Simulation summary

According to r2SCAN+rVV10, an F atom (bonded to Hf of the surface; accepting an H bond from N; one of 2 alike) of reacted XeF2 (split into Xe (with no bond to the surface) and 2 × F (on Hf)) on aminated m-HfO2(001) (3.8 μ-NH2 nm⁻², 3.8 μ-OH nm⁻²) (adsorption density 0.95 nm⁻²) (remark: the surface is metastable, as it has a lower form; other products may be lower) has a bond length between adsorbate F and surface Hf of 2.01 angstrom, an accepted H-bond length (H···acceptor, N donor) of 2.00 angstrom and a height above the topmost non-hydrogen atom of the adsorbate-free surface of 0.3 angstrom.
At the HSE06 hybrid DFT level, Al on Hf's site next to Y on Zr's site in HfZrO4 (space group Pc) (polar orthorhombic phase, Hf and Zr in alternate (001) planes, charge -1, spin 1/2, about C1 symmetry, nucleus: Y with 7 O at 2.13 to 2.45 Å, part of the defect, 2.45 Å from the atom with the most spin) (remark: this charge is never the stable one) shows a net spin within the atom's Voronoi cell of -0.003 electrons and a d-orbital spin population in the atom's PAW sphere of -0.004 electrons.